Simulation summary

Within rev-vdW-DF2, the band of the Si-H stretch of SiH bonded to three Si (one mode per cell) at the reacting site before the step H* + H* → H2(g) (at neighbouring atoms of two dimers in one row (Si-H and Ge-H)) on (001)-oriented silicon (2×1 surface, bare apart from the active site) (2.4 nm² cell) is found to have a harmonic wavenumber of 2084 cm-1.
Within r²SCAN+rVV10, a gain peak (mostly the O-H stretch of weakly hydrogen-bonded OH bonded to Si) in the infrared difference spectrum (after less before, reacting groups only, field normal to the surface, 20 cm-1 line width) of the step O-MoCl4* + H2O → O-MoCl3(OH)* + HCl (earlier: MoCl5 binds at O-H and loses Cl as HCl) on hydroxylated α-cristobalite SiO$_2$(101) (single silanols, 4.9 OH/nm²) (1.6 nm² cell) (remark: such values missed their lab check in r2SCAN+rVV10; the product may have lower forms) is found to have a harmonic wavenumber of 3582 cm-1.